With RPBE, we obtain for an isolated Pd adatom at the A-type step (square microfacet) of Au(111) a step attachment energy at the ascending step edge, relative to the terrace (negative if bound to the step) of -0.648 eV.